First-principles data

crystal & space group & system & theory & remark & result & experiment \\
\hline
Os2As2TeSe & P-1 & - & r2SCAN & - & hole mass (harmonic mean over directions) 0.635 m_e & - \\
Cu$_{2}$ZnO$_{4}$ & I4$_{1}$/a & ε$_{biax}$ = -2.4% in the (001) plane & PBEsol & doubtful & hole mass (harmonic mean over directions) 3.133 m_e & - \\
KNiO$_{6}$I & P312 & - & vdW-DF-C09 & doubtful & hole mass (harmonic mean over directions) 4.029 m_e & - \\
Ga7N2P5 & I-4m2 & +0.75% uniaxial strain along [001] & r2SCAN & - & hole mass (harmonic mean over directions) 0.224 m_e; energy relative to the unstrained cell 0.346 meV/atom; uniaxial stress, positive in tension 0.896 GPa & - \\
beta-TeO$_{2}$ & - & ε$_{biax}$ = -1.5% in the (001) plane & r2SCAN+D3(BJ) & - & hole mass (harmonic mean over directions) 0.852 m_e; energy relative to the unstrained cell 2.053 meV/atom; mean in-plane stress, positive in tension -1.274 GPa & - \\
SrPbSSe & R3m & - & PBEsol & - & hole mass (harmonic mean over directions) 0.343 m_e; shear modulus (Hill average) 29.38 GPa; Young's modulus (Hill average) 74.30 GPa; elastic constant C11 88.16 GPa; elastic constant C12 27.63 GPa & - \\
K$_{6}$Na$_{6}$BiP$_{3}$ & Cm & - & r2SCAN & - & hole mass (harmonic mean over directions) 0.451 m_e & - \\
ilmenite CdSnO3 & R-3 & -2.4% uniaxial strain along [1-100] & r2SCAN & doubtful & hole mass (harmonic mean over directions) 2.559 m_e & - \\
Pb$_{2}$ScBiO$_{6}$ & Fm$\bar{3}$m & - & PBEsol & doubtful & hole mass (harmonic mean over directions) 1.538 m_e & - \\
TiVHf$_{2}$S$_{8}$ & P$\bar{3}$m1 & - & HSE06+D3(BJ) & doubtful: the gap is so narrow that the bands may be inverted & hole mass (harmonic mean over directions) 0.110 m_e & - \\
B5AlN4P2 & R3 & +1% biaxial strain in the (0001) plane & rSCAN & - & hole mass (harmonic mean over directions) 0.828 m_e; energy relative to the unstrained cell 3.540 meV/atom; mean in-plane stress, positive in tension 6.500 GPa & - \\
P$_{4}$S$_{9}$ & P2$_{1}$/c & uniaxial [100] strain of +1% & rVV10 & - & hole mass (harmonic mean over directions) 3.382 m_e; energy relative to the unstrained cell 0.077 meV/atom; uniaxial stress, positive in tension 0.111 GPa & - \\
Sr$_{3}$AsClBr$_{2}$ & P4/mmm & ε$_{biax}$ = +1% in the (001) plane & LAK & - & hole mass (harmonic mean over directions) 0.457 m_e; energy relative to the unstrained cell 1.637 meV/atom; mean in-plane stress, positive in tension 0.879 GPa & - \\
cubic perovskite TlMnF$_{3}$ & - & uniaxial [001] strain of +1% & PBEsol & doubtful & hole mass (harmonic mean over directions) 2.883 m_e & - \\
SrMg$_{2}$P$_{2}$ & I4/mmm & in the unit cell of BaMg$_{2}$P$_{2}$ & LMBJ & - & hole mass (harmonic mean over directions) 0.588 m_e & - \\
InAl7As7P & Cm & - & PBEsol & - & hole mass (harmonic mean over directions) 0.250 m_e & - \\
Zn3In2Se6 & R3 & - & PBEsol & - & hole mass (harmonic mean over directions) 0.322 m_e & - \\
CI$_{3}$F & Pnma & under 4.5 GPa pressure & rVV10 & doubtful & hole mass (harmonic mean over directions) 0.781 m_e & - \\
Mg2Pb2SnSe5 & I4/mmm & - & r2SCAN & - & hole mass (harmonic mean over directions) 0.121 m_e & - \\
CaZn$_{2}$O$_{3}$ & Pmmn & - & PBEsol & doubtful & hole mass (harmonic mean over directions) 1.276 m_e & - \\
Na$_{2}$GeMoN$_{4}$ & I$\bar{4}$ & - & r2SCAN & - & hole mass (harmonic mean over directions) 1.963 m_e; shear modulus (Hill average) 42.59 GPa; Young's modulus (Hill average) 108.7 GPa; elastic constant C11 147.1 GPa; elastic constant C12 37.28 GPa & - \\
CO2 & P42/mnm & at 1.5 GPa & TASK & doubtful & hole mass (harmonic mean over directions) 2.685 m_e & - \\
Mg2SeS & P-4m2 & -3% uniaxial strain along [100] & PBEsol & doubtful & hole mass (harmonic mean over directions) 0.565 m_e & - \\
Rb2BaZn2S4 & P1 & - & r2SCAN & doubtful & hole mass (harmonic mean over directions) 0.913 m_e & - \\
N$_{2}$O & Pnma & - & r2SCAN+D3(BJ) & doubtful & hole mass (harmonic mean over directions) 7.173 m_e & - \\
Ba$_{2}$CaUO$_{6}$ & Fm$\bar{3}$m & - & mTASK & doubtful & hole mass (harmonic mean over directions) 1.584 m_e & - \\
CuAlS$_{2}$ & P4$_{2}$/m & in the unit cell of CuAlSe$_{2}$ & r2SCAN & - & hole mass (harmonic mean over directions) 1.546 m_e; shear modulus (Hill average) 6.57 GPa; Young's modulus (Hill average) 15.14 GPa; elastic constant C11 12.59 GPa; elastic constant C12 -1.89 GPa & unstrained CuAlS2 (I-42d): hole mass 1.1 m_e (single crystal, heavy holes, topmost valence band V1, from exciton translation mass 1.0-1.3, exciton reflectivity analysis) \\
C2H9N4O4As & Cc & on the lattice of C2H9N4O4P & r2SCAN+D3(BJ) & doubtful & hole mass (harmonic mean over directions) 4.147 m_e & - \\
6H-ZnS & - & uniaxially strained by +3% along [11$\bar{2}$0], zero transverse strain & r2SCAN & - & hole mass (harmonic mean over directions) 0.447 m_e; energy relative to the unstrained cell 6.665 meV/atom; uniaxial stress, positive in tension 3.667 GPa & unstrained ZnS (phase not stated): hole mass 0.58 m_e \\
MgZn$_{4}$Se$_{4}$Te & Imm2 & ε$_{biax}$ = -2.4% in the (001) plane & r2SCAN & doubtful & hole mass (harmonic mean over directions) 0.361 m_e & - \\
Mg4MnCd3S4Te4 & Cm & +4.5% uniaxial strain along [010], other dimensions held & r2SCAN & - & hole mass (harmonic mean over directions) 0.546 m_e; largest spin moment on one atom 4.448 μB; energy relative to the unstrained cell 11.83 meV/atom; uniaxial stress, positive in tension 2.906 GPa & - \\
Cs$_{2}$ZnSi & Cmcm & ε$_{biax}$ = -3% in the (001) plane & PBEsol & - & hole mass (harmonic mean over directions) 0.387 m_e; energy relative to the unstrained cell 6.182 meV/atom; mean in-plane stress, positive in tension -0.979 GPa & - \\